We ran r2SCAN on Au2GeBi2 (P-1) and found that its electrons per atom (filled shells, Bi 6s) is 1.9, its band centre from the Fermi level (filled shells, Bi 6s) is -10.92 eV, its electrons per atom (filled shells, Bi 6p) is 3.1 and its band centre from the Fermi level (filled shells, Bi 6p) is -3.01 eV.
We ran r2SCAN on orthorhombic CoZrAs (No. 62) and found that its electrons per atom (filled shells, Zr 4d) is 3.3, its band centre from the Fermi level (filled shells, Zr 4d) is -2.97 eV, its electrons per atom (filled shells, Co 3d) is 8.0, its band centre from the Fermi level (filled shells, Co 3d) is -1.92 eV, its electrons per atom (filled shells, As 4s) is 1.5 and its band centre from the Fermi level (filled shells, As 4s) is -12.64 eV.
When tetragonal BiIn2Pd2 (No. 127) is calculated with r2SCAN, the electrons per atom (filled shells, Pd 4d) is 9.4, the band centre from the Fermi level (filled shells, Pd 4d) is -3.27 eV, the electrons per atom (filled shells, In 5s) is 1.1, the band centre from the Fermi level (filled shells, In 5s) is -5.93 eV, the electrons per atom (filled shells, In 5p) is 2.0 and the band centre from the Fermi level (filled shells, In 5p) is -3.76 eV.
We ran r2SCAN on orthorhombic Sn3Ir2Y3 (No. 63) and found that its electrons per atom (filled shells, Y 4d) is 2.0, its band centre from the Fermi level (filled shells, Y 4d) is -2.26 eV, its electrons per atom (filled shells, Ir 5d) is 8.2, its band centre from the Fermi level (filled shells, Ir 5d) is -2.50 eV, its electrons per atom (filled shells, Sn 5s) is 1.3 and its band centre from the Fermi level (filled shells, Sn 5s) is -7.90 eV.